Computed values

Crystal; Space group; Functional; Remark; Enthalpy of mixing ΔH_mix from the Immm end members SrRu2Ga5 and CaRu2Ga5 [meV atom⁻¹]
Sr-Ca-Ru-Ga compound SrCaRu4Ga10; C2/m; LDA (VWN); doubtful: it includes the strain energy of another functional's geometry; -2.178